crystal	space group	theory	result
CaLaCu2	P63/mmc, No. 194	r2SCAN	bulk resistivity times mean free path along the axis where the product is largest 15.9 ×10⁻¹⁶ Ω m²
K8SrPo6	I-42m, No. 121	r2SCAN+rVV10	E_form -1.1 eV atom⁻¹
YCu2B2C	I4/mmm	r2SCAN	E_form -0.4 eV atom⁻¹
InTaO4 (indium tantalate)	C2/m, No. 12	r2SCAN	absolute value of the nuclear quadrupole coupling constant of tantalum 326 MHz; highest ν_NQR(Ta) 66.5 MHz
CaRu4Sn6	I-42m	r2SCAN	rigidity modulus 55.9 GPa; elastic modulus (E) 145 GPa; ν 0.30; density 8.23 g/cm3; hydrostatic bulk modulus 121 GPa; elastic anisotropy (universal index) 0.11
Sc6AuZn5	Cmmm	r2SCAN	mean imaginary part of the interband dielectric function from 800 to 2500 nm 20
C6H10N4O4	P-1, No. 2	r2SCAN+rVV10 shifted to the HSE06 gap	RI (long-wavelength limit) 1.63; ε_inf 2.66; n(589 nm) 1.65; long-wavelength birefringence 0.320; birefringence at a wavelength of 589 nm 0.343; constringence 42
Ta2P5	Pnma	r2SCAN	average volume per atom 16 Å3/atom
YPdAl3	Pnma, No. 62	r2SCAN	L* value 77; redness (a*) 2; b* 3; CIELAB chroma C* 4
FrIF2	R-3m, No. 166	r2SCAN	calculated direct band gap 3.06 eV; calculated fundamental gap including spin–orbit effects 2.75 eV; calculated min. direct gap (incl. SOC) 2.79 eV
Zr2ZnAs	P21/m, No. 11	r2SCAN	bare Drude plasma energy 3.55 eV; smallest eigenvalue of the unscreened plasma frequency tensor 2.41 eV; lowest plasmon energy ħω_pl 17.37 eV; percentage of solar radiation absorbed by an opaque slab 50 %; visible light transmission (VLT) through a 10 nm film 29 %; hyperbolic bandwidth 0.00 eV
CsBeCrSe3	Cmcm	r2SCAN+rVV10	electric field gradient Vzz at Cs 9.52 ×10²¹ V/m²; electric field gradient asymmetry η at the cesium nucleus 0.82; absolute value of the nuclear quadrupole coupling constant of cesium 0.789 MHz; highest ν_NQR(Cs) 0.157 MHz; electric field gradient Vzz at Be -0.20 ×10²¹ V/m²; electric field gradient asymmetry η at the beryllium nucleus 0.65
Ba5RhSb2	Pbam	r2SCAN+rVV10	⟨V_Bader⟩(Ba) 31.5 Å³; ⟨V_Bader⟩(Rh) 42.7 Å³; ⟨V_Bader⟩(Sb) 53.5 Å³
CaCo2Si2N	I4/mmm, No. 139	r2SCAN	⟨q_Bader⟩(Ca) 1.49 e; ⟨q_Bader⟩(Co) -0.64 e; ⟨q_Bader⟩(Si) 1.06 e; ⟨q_Bader⟩(N) -2.33 e
Pd8SnAs2	C2/m	r2SCAN	distance between the nearest palladium and arsenic atoms 2.42 angstrom; distance between the nearest palladium and tin atoms 2.66 angstrom
Ca3Ga2As4	Pnnm, No. 58	r2SCAN	elastic modulus c44 49.6 GPa; elastic modulus c55 38.3 GPa; elastic modulus c66 28.4 GPa